Calculated properties

Task: estimate the r2SCAN+rVV10 result for NaDyTe2 (space group R-3m) (remark: 4f moments left out).
Answer: net moment 0.00 μB/atom